First-principles data

formula	space group	method	result	experiment
AcIrF7	#4	DFT-r2SCAN	site moments (Ir) 0.51 μB	-
Ac3Zn2MnO9	#164	r2SCAN+U	site moments (Zn) 0.09 μB; site moments (Mn) 2.61 μB	-
K2PtCl6-type Rb2RuCl6	-	r2SCAN+rVV10	site moments (Ru) 1.35 μB; site moments (Cl) 0.05 μB	-
Sc4ZrPd5	#123	DFT-r2SCAN	site moments (Zr) 0.36 μB	-
Ba4CoTi2O10	#64	r2SCAN+U	site moments (Co) 1.00 μB	-
Y7OsBr12	#148	r2SCAN+rVV10	site moments (Os) -0.06 μB	-
Ag2NiF5	#55	r2SCAN+U	site moments (Ag) 0.32 μB; site moments (Ni) 1.76 μB	-
TiNiRhGe	#119	DFT-r2SCAN	site moments (Ti) 0.16 μB; site moments (Ni) 0.56 μB; site moments (Rh) 0.23 μB; site moments (Ge) 0.05 μB	-
YCr2Al20	Fd-3m	DFT-r2SCAN	site moments (Y) 0.04 μB; site moments (Cr) 1.74 μB	-
FeCo3Ge	#63	DFT-r2SCAN	site moments (Fe) 3.02 μB	-
CaEuV2O8	#119	DFT-r2SCAN	site moments (Eu) 5.88 μB	-
FrLiAmO3	#63	DFT-r2SCAN	site moments (Am) 4.78 μB	-
NpPuBr5	P21/m	r2SCAN+rVV10	site moments (Np) 3.91 μB; site moments (Pu) 5.24 μB	-
Fr8CmO6	#2	r2SCAN+rVV10	site moments (Cm) 5.60 μB	-
V6MnRh	#38	DFT-r2SCAN	site moments (Mn) 1.37 μB; site moments (Rh) 0.10 μB	-
RbCaPuCl6	#163	r2SCAN+U	site moments (Pu) 4.72 μB	-
Cs2Ni2PuS4	#12	DFT-r2SCAN	site moments (Ni) -1.09 μB; site moments (Pu) 4.58 μB	-
LuPu2O4	#227	r2SCAN+U	site moments (O) -0.03 μB	-
Bi2Cu2PuO4S2	I4/mmm	DFT-r2SCAN	site moments (Cu) -0.05 μB; site moments (Pu) 3.83 μB; site moments (S) -0.03 μB	-
La4NiCo3O12	#2	r2SCAN+U	site moments (Ni) 1.57 μB	-
CsPu2Br6	#12	r2SCAN+rVV10	site moments (Pu) 5.18 μB	-
iron platinum	#51	DFT-r2SCAN	site moments (Fe) 3.33 μB; site moments (Pt) 0.43 μB	FePt (chemically ordered): ordered moment = 2.8 μB (for Fe, neutron diffraction)
Zr2RhAl3	#194	DFT-r2SCAN	site moments (Zr) 0.59 μB; site moments (Rh) 0.20 μB	-
Sr3Mn2TcO9	#164	r2SCAN+U	site moments (Mn) 3.20 μB; site moments (Tc) -0.79 μB	-